r2SCAN+SOC run on Y4SnPTe2 [P2/m], neutral vacancy on the P sublattice, simulation box of 32 atoms finished: DOS near EF (about ±0.4 eV) = 0.335 states/eV per atom
HSE06 hybrid DFT run on TaNbC2(1 0 0) [P4/nmm], 6.3 Å thick film finished: work function Φ = 4.12 eV